According to r2SCAN molecular dynamics, one impact of a neutral 8 eV He atom on clean W(100) surface (incident along the normal, on a line that passes 0.42 Å from W at the top and 1.76 Å from W 1.5 Å below the top, slab at 0 K, at the moment of the greatest force on the projectile) (remark: one trajectory, not a mean) has a force on the projectile of 34.0 eV/Å, a distance from the projectile to the nearest W atom of 1.24 Å, a depth of the projectile (below the host's highest atom, negative above it) of -1.15 Å and a kinetic energy of the projectile of 0.66 eV.
According to r2SCAN molecular dynamics, one impact of a neutral 6.8 eV Xe atom on clean Pt(111) surface (incident at 30° from the normal, on a line that passes 0.97 Å from Pt at the top and 1.60 Å from Pt at the top, slab at 0 K, at the moment of the greatest force on the projectile) (remark: one trajectory, not a mean) has a force on the projectile of 15.8 eV/Å, a distance from the projectile to the nearest Pt atom of 2.09 Å, a depth of the projectile (below the host's highest atom, negative above it) of -1.95 Å and a kinetic energy of the projectile of 2.38 eV.
At the r2SCAN molecular dynamics level, one impact of a neutral 35 eV Ar atom on (100)-oriented Si slab with a 2×1 reconstruction and every dimer atom singly terminated by Cl (incident along the normal, on a line that passes 1.91 Å from Si 1.2 Å below the top and 0.14 Å from Si 2.5 Å below the top, slab at 0 K, at the moment of the greatest force on the projectile) (remark: one trajectory, not a mean) shows a force on the projectile of 43.6 eV/Å, a distance from the projectile to the nearest Si atom of 1.49 Å and a kinetic energy of the projectile of 8.00 eV.